Task: estimate the Boltzmann transport with scattering in proportion to the density of states (r2SCAN's bands fitted to HSE06's, with spin-orbit coupling) result for PbTe (P6_3/mmc, No. 194) (temperature: 600, bands: hse06).
Answer: undoped Seebeck coefficient at 600 K (scattering rate proportional to the DOS) -71 uV/K

Task: estimate the scattering in proportion to the density of states in r2SCAN with spin-orbit coupling result for TiSe3 (Pmmn, No. 59) (temperature: 600).
Answer: undoped Seebeck coefficient at 600 K (scattering rate proportional to the DOS) -2 uV/K